DFT-r2SCAN run on Cd₂Si₂As₃P [C2, monoclinic] finished: highest polar LO phonon frequency = 467 cm-1
DFT-r2SCAN run on Zn5TeSe4 [I-4m2] finished: highest polar LO phonon frequency = 239 cm-1
r2SCAN and PBEsol+U run on PdCrSnO6 [P42nm] finished: highest polar LO phonon frequency = 746 cm-1
r2SCAN+U and HSE06 run on Mn₆O₇F₅ [Cm, monoclinic] finished: highest polar LO phonon frequency = 832 cm-1
DFT-r2SCAN run on dolomite-type SrMg(CO₃)₂ finished: highest polar LO phonon frequency = 1579 cm-1
PBEsol+U run on La₂ZnIrO₆ [P2₁/c, monoclinic] finished: highest polar LO phonon frequency = 633 cm-1
r2SCAN and r2SCAN+rVV10 run on CsHoZnTe₃ [Cmcm, orthorhombic] finished: highest polar LO phonon frequency = 198 cm-1
r2SCAN and HSE06 run on La3MnGaS7 [P63] finished: highest polar LO phonon frequency = 393 cm-1
r2SCAN and r2SCAN+rVV10 run on Al₂BiSb [I-42d, tetragonal] finished: highest polar LO phonon frequency = 322 cm-1
DFT-r2SCAN run on Ta9VO25 [I-4] finished: highest polar LO phonon frequency = 1023 cm-1
DFT-r2SCAN run on RbGa₃(SeO₃)₂F₆ [P6₃mc, hexagonal] finished: highest polar LO phonon frequency = 901 cm-1
r2SCAN+U and HSE06 run on SnVO₄ [I4₁md, tetragonal] finished: highest polar LO phonon frequency = 810 cm-1
r2SCAN+rVV10 and HSE06 run on KMnSb [P4/nmm, tetragonal] finished: highest polar LO phonon frequency = 202 cm-1
DFT-r2SCAN run on CaHf₂TeO₈ [Cmmm, orthorhombic] finished: highest polar LO phonon frequency = 813 cm-1
DFT-r2SCAN run on CaAlPO [Pmc2₁, orthorhombic] finished: highest polar LO phonon frequency = 725 cm-1
DFT-r2SCAN run on YBi(AsO₄)₂ [I-4m2, tetragonal] finished: highest polar LO phonon frequency = 915 cm-1
r2SCAN+rVV10 and HSE06 run on CrPSe₃S [C2/m, monoclinic] finished: highest polar LO phonon frequency = 492 cm-1
DFT-r2SCAN run on Na₆CdCl₈ [Fm-3m, cubic] finished: highest polar LO phonon frequency = 253 cm-1
DFT-r2SCAN run on CaTeO₄ [Pbcn, orthorhombic] finished: highest polar LO phonon frequency = 803 cm-1
DFT-r2SCAN run on K2NiF4-type Ca₂SiO₄ [I4/mmm, tetragonal] finished: highest polar LO phonon frequency = 835 cm-1
r2SCAN and r2SCAN+rVV10 run on CH3NH3AsO2·H2O [P21] finished: highest polar LO phonon frequency = 3384 cm-1
DFT-r2SCAN run on LiSrBO₃ [P2₁/c, monoclinic] finished: highest polar LO phonon frequency = 1366 cm-1
r2SCAN and r2SCAN+rVV10 run on RbAgHfTe3 [P21/m] finished: highest polar LO phonon frequency = 184 cm-1
r2SCAN+U+rVV10 and HSE06 run on CsVCl3 [P63/mmc] finished: highest polar LO phonon frequency = 324 cm-1